Calculations on GaSnSbO6 (No. 163) with r2SCAN with spin–orbit coupling yield a spin splitting of the valence band of 0.00 meV, a linear-in-k valence-band spin-splitting parameter of 0.00 eV Å, a spin-orbit-induced spin splitting in the conduction band of 0.00 meV and a coefficient α of the linear-in-k spin splitting in the conduction band of 0.00 eV Å. Calculations on NaBrF6 (R-3) with r2SCAN with spin–orbit coupling yield a spin splitting of the valence band of 0.00 meV, a linear-in-k valence-band spin-splitting parameter of 0.00 eV Å, a conduction-band split-off energy of 0.45 eV, a spin-orbit-induced spin splitting in the conduction band of 0.00 meV and a coefficient α of the linear-in-k spin splitting in the conduction band of 0.00 eV Å. Calculations on Ba2VO2F5 (No. 2) with r2SCAN with spin–orbit coupling yield a spin splitting of the valence band of 0.00 meV, a linear-in-k valence-band spin-splitting parameter of 0.00 eV Å, a spin-orbit-induced spin splitting in the conduction band of 0.00 meV and a coefficient α of the linear-in-k spin splitting in the conduction band of 0.00 eV Å. Calculations on C2H6AlBr3Te (No. 57) with r2SCAN with spin–orbit coupling yield a spin splitting of the valence band of 0.00 meV, a linear-in-k valence-band spin-splitting parameter of 0.00 eV Å, a spin-orbit-induced spin splitting in the conduction band of 0.00 meV and a coefficient α of the linear-in-k spin splitting in the conduction band of 0.00 eV Å. With r2SCAN with spin–orbit coupling, we obtain for SrZn(CO3)2 (No. 148) a spin splitting of the valence band of 0.00 meV, a linear-in-k valence-band spin-splitting parameter of 0.00 eV Å, a spin-orbit-induced spin splitting in the conduction band of 0.00 meV and a coefficient α of the linear-in-k spin splitting in the conduction band of 0.00 eV Å. Calculations on Lu2TiO5 (No. 15) with r2SCAN with spin–orbit coupling yield a spin splitting of the valence band of 0.00 meV, a linear-in-k valence-band spin-splitting parameter of 0.00 eV Å, a spin-orbit-induced spin splitting in the conduction band of 0.00 meV and a coefficient α of the linear-in-k spin splitting in the conduction band of 0.00 eV Å. Calculations on NaLiMgCl4 (Imma) with r2SCAN with spin–orbit coupling yield a spin splitting of the valence band of 0.00 meV, a linear-in-k valence-band spin-splitting parameter of 0.00 eV Å, a spin-orbit-induced spin splitting in the conduction band of 0.00 meV and a coefficient α of the linear-in-k spin splitting in the conduction band of 0.00 eV Å. With r2SCAN with spin–orbit coupling, we obtain for ordered K1.5Na0.5MgCl4 (No. 164) a spin splitting of the valence band of 0.00 meV, a linear-in-k valence-band spin-splitting parameter of 0.00 eV Å, a spin-orbit-induced spin splitting in the conduction band of 0.00 meV and a coefficient α of the linear-in-k spin splitting in the conduction band of 0.00 eV Å. Calculations on CsInCl2 (C2/m) with r2SCAN with spin–orbit coupling yield a spin splitting of the valence band of 0.00 meV, a linear-in-k valence-band spin-splitting parameter of 0.00 eV Å, a spin-orbit-induced spin splitting in the conduction band of 0.00 meV and a coefficient α of the linear-in-k spin splitting in the conduction band of 0.00 eV Å. With r2SCAN with spin–orbit coupling, we obtain for Rb2Cu2ZrTe4 (No. 21) a spin splitting of the valence band of 10 meV, a linear-in-k valence-band spin-splitting parameter of 0.17 eV Å, a spin-orbit-induced spin splitting in the conduction band of 0.00 meV and a coefficient α of the linear-in-k spin splitting in the conduction band of 0.16 eV Å. Calculations on Ca2CdSb2 (No. 62) with r2SCAN with spin–orbit coupling yield a spin splitting of the valence band of 0.00 meV, a linear-in-k valence-band spin-splitting parameter of 0.00 eV Å, a spin-orbit-induced spin splitting in the conduction band of 0.00 meV and a coefficient α of the linear-in-k spin splitting in the conduction band of 0.00 eV Å. Calculations on Nb2O5 (No. 11) with r2SCAN with spin–orbit coupling yield a spin splitting of the valence band of 0.00 meV, a linear-in-k valence-band spin-splitting parameter of 0.00 eV Å, a spin-orbit-induced spin splitting in the conduction band of 0.00 meV and a coefficient α of the linear-in-k spin splitting in the conduction band of 0.00 eV Å. With r2SCAN with spin–orbit coupling, we obtain for K6O2S (No. 12) a spin splitting of the valence band of 0.00 meV, a linear-in-k valence-band spin-splitting parameter of 0.00 eV Å, a spin-orbit-induced spin splitting in the conduction band of 0.00 meV and a coefficient α of the linear-in-k spin splitting in the conduction band of 0.00 eV Å. With r2SCAN with spin–orbit coupling, we obtain for Ac4N2Se2S (No. 12) a spin splitting of the valence band of 0.00 meV, a linear-in-k valence-band spin-splitting parameter of 0.00 eV Å, a spin-orbit-induced spin splitting in the conduction band of 0.00 meV and a coefficient α of the linear-in-k spin splitting in the conduction band of 0.00 eV Å. Calculations on SrRhIrP2 (P3221) with r2SCAN with spin–orbit coupling yield a spin splitting of the valence band of 56 meV, a spin-orbit-induced spin splitting in the conduction band of 49 meV and a coefficient α of the linear-in-k spin splitting in the conduction band of 0.68 eV Å. With r2SCAN with spin–orbit coupling, we obtain for Sr4CoTaO8 (Cmmm) a spin splitting of the valence band of 0.00 meV, a linear-in-k valence-band spin-splitting parameter of 0.00 eV Å, a spin-orbit-induced spin splitting in the conduction band of 0.00 meV and a coefficient α of the linear-in-k spin splitting in the conduction band of 0.00 eV Å. Calculations on Rb4PdP2S8 (No. 2) with r2SCAN with spin–orbit coupling yield a spin splitting of the valence band of 0.00 meV, a linear-in-k valence-band spin-splitting parameter of 0.00 eV Å, a spin-orbit-induced spin splitting in the conduction band of 0.00 meV and a coefficient α of the linear-in-k spin splitting in the conduction band of 0.00 eV Å. With r2SCAN with spin–orbit coupling, we obtain for post-aragonite SrCO3 a spin splitting of the valence band of 0.00 meV, a linear-in-k valence-band spin-splitting parameter of 0.00 eV Å, a spin-orbit-induced spin splitting in the conduction band of 0.00 meV and a coefficient α of the linear-in-k spin splitting in the conduction band of 0.00 eV Å. With r2SCAN with spin–orbit coupling, we obtain for MgInAlSe4 (No. 82) a spin splitting of the valence band of 0.00 meV, a spin-orbit-induced spin splitting in the conduction band of 0.00 meV and a coefficient α of the linear-in-k spin splitting in the conduction band of 0.05 eV Å. With r2SCAN with spin–orbit coupling, we obtain for Rb3HPo (No. 221) a spin splitting of the valence band of 0.00 meV, a linear-in-k valence-band spin-splitting parameter of 0.00 eV Å, a spin-orbit-induced spin splitting in the conduction band of 0.00 meV and a coefficient α of the linear-in-k spin splitting in the conduction band of 0.00 eV Å. With r2SCAN with spin–orbit coupling, we obtain for C13H23BN2 (No. 4) a spin splitting of the valence band of 0.00 meV and a spin-orbit-induced spin splitting in the conduction band of 0.00 meV. With r2SCAN with spin–orbit coupling, we obtain for K2NiF4-type Ca2SiO4 a spin splitting of the valence band of 0.00 meV, a linear-in-k valence-band spin-splitting parameter of 0.00 eV Å, a spin-orbit-induced spin splitting in the conduction band of 0.00 meV and a coefficient α of the linear-in-k spin splitting in the conduction band of 0.00 eV Å. Calculations on ordered AgSn0.5Ge0.5S2 (No. 40) with r2SCAN with spin–orbit coupling yield a spin splitting of the valence band of 6 meV and a spin-orbit-induced spin splitting in the conduction band of 24 meV. Calculations on NaBrO2·3H2O (No. 2) with r2SCAN with spin–orbit coupling yield a spin splitting of the valence band of 0.00 meV, a linear-in-k valence-band spin-splitting parameter of 0.00 eV Å, a spin-orbit-induced spin splitting in the conduction band of 0.00 meV and a coefficient α of the linear-in-k spin splitting in the conduction band of 0.00 eV Å. Calculations on Cs2TeI4Cl2 (No. 139) with r2SCAN with spin–orbit coupling yield a spin splitting of the valence band of 0.00 meV, a linear-in-k valence-band spin-splitting parameter of 0.00 eV Å, a spin-orbit-induced spin splitting in the conduction band of 0.00 meV and a coefficient α of the linear-in-k spin splitting in the conduction band of 0.00 eV Å. With r2SCAN with spin–orbit coupling, we obtain for C18H22Cl4N6O4Pt (No. 2) a spin splitting of the valence band of 0.00 meV, a linear-in-k valence-band spin-splitting parameter of 0.00 eV Å, a spin-orbit-induced spin splitting in the conduction band of 0.00 meV and a coefficient α of the linear-in-k spin splitting in the conduction band of 0.00 eV Å. With r2SCAN with spin–orbit coupling, we obtain for Ga3AsTeSe2 (Cm) a spin splitting of the valence band of 0.00 meV, a linear-in-k valence-band spin-splitting parameter of 0.27 eV Å, a spin-orbit-induced spin splitting in the conduction band of 0.00 meV and a coefficient α of the linear-in-k spin splitting in the conduction band of 0.24 eV Å. With r2SCAN with spin–orbit coupling, we obtain for TiF4 (No. 62) a spin splitting of the valence band of 0.00 meV, a linear-in-k valence-band spin-splitting parameter of 0.00 eV Å, a spin-orbit-induced spin splitting in the conduction band of 0.00 meV and a coefficient α of the linear-in-k spin splitting in the conduction band of 0.00 eV Å. Calculations on AlSeCl (No. 12) with r2SCAN with spin–orbit coupling yield a spin splitting of the valence band of 0.00 meV, a linear-in-k valence-band spin-splitting parameter of 0.00 eV Å, a spin-orbit-induced spin splitting in the conduction band of 0.00 meV and a coefficient α of the linear-in-k spin splitting in the conduction band of 0.00 eV Å. With r2SCAN with spin–orbit coupling, we obtain for CsRbSiTe2Se (No. 12) a spin splitting of the valence band of 0.00 meV, a linear-in-k valence-band spin-splitting parameter of 0.00 eV Å, a spin-orbit-induced spin splitting in the conduction band of 0.00 meV and a coefficient α of the linear-in-k spin splitting in the conduction band of 0.00 eV Å. With r2SCAN with spin–orbit coupling, we obtain for Al5Sb3Po3 (No. 25) a spin splitting of the valence band of 57 meV, a linear-in-k valence-band spin-splitting parameter of 0.96 eV Å, a spin-orbit-induced spin splitting in the conduction band of 79 meV and a coefficient α of the linear-in-k spin splitting in the conduction band of 1.5 eV Å. Calculations on KC6O3NH2Cl2 (No. 2) with r2SCAN with spin–orbit coupling yield a spin splitting of the valence band of 0.00 meV, a linear-in-k valence-band spin-splitting parameter of 0.00 eV Å, a spin-orbit-induced spin splitting in the conduction band of 0.00 meV and a coefficient α of the linear-in-k spin splitting in the conduction band of 0.00 eV Å.